Computed values

- Sr3Zr3Mg2 in P-4m2, neutral Sr vacancy (14-fold site), 32-atom cell: PBE density of states N(E) averaged over approximately EF ± 0.4 eV 1.296 states/eV per atom
- tantalum vanadium tungsten nitride Ta3VW2N6 in Pmm2: PBEsol density of states N(E) averaged over approximately EF ± 0.4 eV 0.341 states/eV per atom
- titanium tantalum silicide TiTaSi2 in R-3m: LAK density of states N(E) averaged over approximately EF ± 0.4 eV 0.506 states/eV per atom
- rhodplumsite (Rh3Pb2S2), P on the S site, 1 out of 8: PBEsol density of states N(E) averaged over approximately EF ± 0.4 eV 0.465 states/eV per atom
- platinum nickel silicide PtNiSi2 in Pmc2_1: PBEsol density of states N(E) averaged over approximately EF ± 0.4 eV 0.265 states/eV per atom
- TiZrCN in R3m: PBEsol density of states N(E) averaged over approximately EF ± 0.4 eV 0.293 states/eV per atom
- tantalum molybdenum tungsten sulfide Ta2MoWS8, 2D slab: PBEsol density of states N(E) averaged over approximately EF ± 0.4 eV 0.422 states/eV per atom, mixing energy relative to isostructural TaWS4 and TaMoS4 sheets -0.716 meV per atom
- Co3In2S2 in R-3m, neutral H interstitial, 28-atom cell: r2SCAN (remark: doubtful) density of states N(E) averaged over approximately EF ± 0.4 eV 0.520 states/eV per atom
- Hf3Ta2S6Se4 in P3m1: rev-vdW-DF2 density of states N(E) averaged over approximately EF ± 0.4 eV 0.280 states/eV per atom
- face-centered cubic Pt: PBEsol (remark: doubtful) density of states N(E) averaged over approximately EF ± 0.4 eV 1.486 states/eV per atom
- 1T'-MoTe2, In on the Mo site (site 1 of 2), dopant: In, 12.5%: PBE+D3(BJ) density of states N(E) averaged over approximately EF ± 0.4 eV 0.414 states/eV per atom
- copper magnesium cadmium phosphide Cu3Mg2CdP4 in P-42m: PBEsol density of states N(E) averaged over approximately EF ± 0.4 eV 0.453 states/eV per atom, mixing energy relative to Cu3Cd3P4 and Cu3Mg3P4 in the P-43m structure 3.005 meV per atom